Computed values

Calculations on Lu2CuB4O10 in P2_1/c, No. 14 with DFT (r2SCAN) yield a rigidity modulus of 121 GPa, a Young's modulus (Y) of 305 GPa, a negative ratio of transverse to axial strain of 0.26, a ρ_calc of 6.82 g/cm3, a bulk modulus −V(∂P/∂V) of 207 GPa and a universal anisotropy of 0.10.
Calculations on Y5AuSn3 in P6_3/mcm, No. 193 with DFT (r2SCAN) yield a rigidity modulus of 41.8 GPa, a Young's modulus (Y) of 104 GPa, a negative ratio of transverse to axial strain of 0.25, a ρ_calc of 6.81 g/cm3, a bulk modulus −V(∂P/∂V) of 66.1 GPa and a universal anisotropy of 0.19.
Calculations on Ni2TaIn in Fm-3m, No. 225 with DFT (r2SCAN) yield a rigidity modulus of 63.5 GPa, a Young's modulus (Y) of 172 GPa, a negative ratio of transverse to axial strain of 0.35, a ρ_calc of 11.9 g/cm3, a bulk modulus −V(∂P/∂V) of 194 GPa and a universal anisotropy of 1.6.
With r2SCAN+rVV10, we obtain for Tl2CdSnS4 in I-42m a rigidity modulus of 15.0 GPa, a Young's modulus (Y) of 39.4 GPa, a negative ratio of transverse to axial strain of 0.31, a ρ_calc of 6.29 g/cm3, a bulk modulus −V(∂P/∂V) of 33.4 GPa and a universal anisotropy of 1.1.
With DFT (r2SCAN), we obtain for SrRh2Ir3 in P6/mmm, No. 191 a rigidity modulus of 85.8 GPa, a Young's modulus (Y) of 225 GPa, a negative ratio of transverse to axial strain of 0.31, a ρ_calc of 13.7 g/cm3, a bulk modulus −V(∂P/∂V) of 199 GPa and a universal anisotropy of 0.10.
With DFT (r2SCAN), we obtain for Ta6Ru5Rh in C2/m, No. 12 a rigidity modulus of 96.5 GPa, a Young's modulus (Y) of 258 GPa, a negative ratio of transverse to axial strain of 0.34, a ρ_calc of 14.9 g/cm3, a bulk modulus −V(∂P/∂V) of 266 GPa and a universal anisotropy of 0.23.
Calculations on C14H15NO2 in P-1 with r2SCAN+rVV10 yield a rigidity modulus of 5.0 GPa, a Young's modulus (Y) of 13.3 GPa, a negative ratio of transverse to axial strain of 0.33, a ρ_calc of 1.42 g/cm3, a bulk modulus −V(∂P/∂V) of 12.3 GPa and a universal anisotropy of 6.7.
Calculations on YRh5SnP2 in P4/mmm, No. 123 with DFT (r2SCAN) yield a rigidity modulus of 103 GPa, a Young's modulus (Y) of 259 GPa, a negative ratio of transverse to axial strain of 0.26, a ρ_calc of 9.40 g/cm3, a bulk modulus −V(∂P/∂V) of 184 GPa and a universal anisotropy of 0.12.